crystal & symmetry & theory & remark & formation energy referenced to the I4/mcm phases of CoSn₂ and CoPb₂ [meV/atom] \\
\hline
CoPbSn & Ima2 & hybrid DFT (HSE06) & doubtful: the cell and its end members may not have kept one structure & 30.04 \\